First-principles data

M06-SX gives TlMgF3 in Pm-3m a theoretical E_gap of 5.40 eV.

HSE06 predicts that AlB4N5 in Imm2 has a theoretical E_gap of 4.69 eV.

r2SCAN gives Sn2AgYS4 in P2/m (+2% axial strain along [001] at fixed cross-section) a theoretical E_gap of 0.86 eV.

HSE06 predicts that VSi3C4 in Cm (remark: doubtful) has a theoretical E_gap of 0.70 eV.

LDA gives SrNa2SbF in P4/mmm (lattice fixed to that of Na2SrBiF) a theoretical E_gap of 0.80 eV.

rVV10 gives PtSn2Zr2S10 in P-3m1 (under an applied pressure of 0.5 GPa) a theoretical E_gap of 0.52 eV.

HISS+SOC gives SnPt2S2Se4 in C2/m a theoretical E_gap of 1.25 eV.

HSE06 predicts that Al3Ru2In in P4/mmm has a theoretical E_gap of 0.00 eV.